Computed values

Formula & Symmetry & Theory & Remark & Formation energy referenced to the Cmce phases of CsO and RbO [meV per atom] \\
\hline
orthorhombic CsRbO$_{2}$ & C222$_{1}$, orthorhombic & DFT-HSE06 & doubtful: it includes the strain energy of another functional's geometry & 5.984 \\